At the r²SCAN+rVV10 level, an isolated slab with 6 metal-atom layers built from bulk ferroelectric Pca21 ZrO₂ in the (001) orientation (polar axis c, 1×2 cell, with 2 × (OH⁻ added on the positive face and H⁺ added on the negative face), doped with 1 Sn for Zr per 53 Å² cell, dopants in the outermost cation layer at the polarization's negative face) (remark: not checked against measurements) shows a solution energy (taking up rutile SnO2 and giving off monoclinic ZrO2) of 0.182 eV per Sn.